Simulation summary

When SrBaSbI(11-20) surface (R3m) (thickness t = 7.3 Å) is calculated with r2SCAN, the ionization potential is 3.3 eV.

When a 2D sheet of Sn2VS4Se2 (C2/m) (2-layer stack) is calculated with BEEF-vdW, the ionization potential is 6.2 eV.

We ran HSE06 on the (100) surface of Cd2SnSiAs4 (I-4) (14.9 Å film) and found that its ionization potential is 5.0 eV.

We ran r2SCAN on the (110) surface of Ge5Te6 (C2/m) (11.6 Å film) and found that its ionization potential is 4.8 eV.

When the (100) face of K2NaNbO4 (potassium sodium niobium oxide) (I-4) (thickness t = 8.6 Å) is calculated with HSE12s, the ionization potential is 5.7 eV.

We ran r2SCAN+D3(BJ)-ATM on dipotassium peroxide(110) surface (Cmce) (thickness t = 9.6 Å) and found that its ionization potential is 2.5 eV.

When a neutral Si antisite on the Bi site (Si_Bi) in a sheet of SiBiTe3 (calculated in a cell of 30 atoms) is calculated with HSE06, the ionization potential is 5.2 eV.

We ran r2SCAN+D3(BJ) on gallium(II) oxide(010) surface (Immm) (thickness t = 7.9 Å) and found that its ionization potential is 5.6 eV.